{"formula": "zincblende AlP", "sg": "F-43m, No. 216", "case": "(110)-oriented surface, 5.8-Å-thick slab", "xc": "PBE+D3(BJ)", "ionization energy [eV]": 5.5}